Simulation summary

With MACE-MPA-0 (machine-learned potential), we obtain for a (11-20)-oriented CsMnBiCl6 surface (P312) (10.2 Å thick layer) a surface energy γ of 0.16 J/m².
With r2SCAN meta-GGA, we obtain for the (10-10) surface of Y3MnAl3Si2 (P-62m) (17.7 Å film) (remark: not the ground state; doubtful: it includes the strain energy of another functional's geometry) a surface energy γ of 1.37 J/m².
Calculations on the (010) surface of CaO2 (C2/c) (7.1 Å film) with WC yield a surface energy γ of 1.40 J/m².
Calculations on the (010) surface of Ga2Al3As4Sb (Imm2) (6.1 Å film) with DFT (PBEsol) yield a surface energy γ of 0.76 J/m².
With r2SCAN meta-GGA, we obtain for the (101) surface of Ti5Mn4Fe (P4/mmm) (11.5 Å film) (remark: doubtful) a surface energy γ of 1.94 J/m².
With r2SCAN meta-GGA, we obtain for a (010)-oriented Rh2O3(II)-type In2O3 surface (11.1 Å thick layer) a surface energy γ of 1.58 J/m².
Calculations on the (10-10) surface of Ta2Fe3Co (P63/mmc) (4.1 Å film) with r2SCAN meta-GGA yield a surface energy γ of 2.84 J/m².
Calculations on a (110)-oriented Y5NiAu4 surface (P4/mmm) (5.0 Å thick layer) with HSE06 hybrid DFT (remark: doubtful: it includes the strain energy of another functional's geometry) yield a surface energy γ of 1.01 J/m².